crystal	symmetry	case	theory	result
Ti3Zn	Pm-3m	-	DFT-r2SCAN	shear modulus of elasticity 54 GPa; Young's modulus E 141 GPa
BGd3Si5	P-62m	-	DFT-PBE	shear modulus of elasticity 39 GPa; Young's modulus E 104 GPa
nickeline (AsNi)	-	-	DFT-PBE	shear modulus of elasticity 47 GPa; Young's modulus E 127 GPa
VFeB3	Cmcm	-	DFT-r2SCAN	shear modulus of elasticity 222 GPa; Young's modulus E 525 GPa
IrNiScSi3	I4/mmm	-	DFT-r2SCAN	shear modulus of elasticity 95.6 GPa; Young's modulus E 241 GPa
BCrNTi	Cmcm	-	DFT-r2SCAN	shear modulus of elasticity 227 GPa; Young's modulus E 546 GPa
NbXeIBr4	P-1	no spin	r²SCAN+rVV10	shear modulus of elasticity 4 GPa; Young's modulus E 10 GPa
PRuTi	Pnma	-	DFT-r2SCAN	shear modulus of elasticity 110 GPa; Young's modulus E 284 GPa
AuBr	P42/ncm	-	r²SCAN+rVV10	shear modulus of elasticity 8 GPa; Young's modulus E 22 GPa
F6K2NaTl	Fm-3m	-	DFT-r2SCAN	shear modulus of elasticity 21 GPa; Young's modulus E 54 GPa
Y3CuAl3Ge2	P-62m	-	DFT-r2SCAN	shear modulus of elasticity 55.6 GPa; Young's modulus E 138 GPa
FeHMnO4	Pc	-	r²SCAN+U	shear modulus of elasticity 108 GPa; Young's modulus E 272 GPa
K2O13W4	P-1	-	r²SCAN+rVV10	shear modulus of elasticity 31 GPa; Young's modulus E 82 GPa
AlTc2Ti	Fm-3m	-	DFT-r2SCAN	shear modulus of elasticity 64 GPa; Young's modulus E 174 GPa
L21 Cu2InZr	-	-	DFT-r2SCAN	shear modulus of elasticity 56 GPa; Young's modulus E 147 GPa
B2Co3W4	Cmmm	-	DFT-r2SCAN	shear modulus of elasticity 134 GPa; Young's modulus E 347 GPa
CoGa2	P4/mmm	-	DFT-r2SCAN	shear modulus of elasticity 72 GPa
Ni3Be5Si	P3m1	-	DFT-PBE	shear modulus of elasticity 69 GPa; Young's modulus E 182 GPa
InW7	P4/mmm	non-spin-polarized	DFT-r2SCAN	shear modulus of elasticity 126 GPa; Young's modulus E 328 GPa
Cu2Sn2Th	P4/nmm	-	DFT-r2SCAN	shear modulus of elasticity 31 GPa; Young's modulus E 84.4 GPa
GaPO4	I-4	-	DFT-r2SCAN	shear modulus of elasticity 20 GPa; Young's modulus E 48 GPa
La2NiSb2	P63/mmc	-	DFT-r2SCAN	shear modulus of elasticity 34 GPa; Young's modulus E 89 GPa
Lu2Se3	Pnma	-	DFT-r2SCAN	shear modulus of elasticity 39 GPa; Young's modulus E 100 GPa
Ba4Mo13N7O14	P4/mmm	-	DFT-r2SCAN	shear modulus of elasticity 128 GPa; Young's modulus E 323 GPa